Computed values

At the r2SCAN molecular dynamics level, the recoil ejection of SiH from the surface of initially clean Si(100)-p(2×2) (asymmetric dimers) with 3.4 H/nm² added (kick along the outward normal to the group SiH as a whole, which has 3 Si-Si bonds to the surface and whose Si lies 1.39 Å below the highest atom, 1.18 nm² cell at 0 K) (remark: not checked against measurements) shows an outward E_kin of SiH after escape (estimate for 9.649 eV recoil) of 0.51 eV and an outward E_kin of SiH after escape (estimate for 10.03 eV recoil) of 1.30 eV.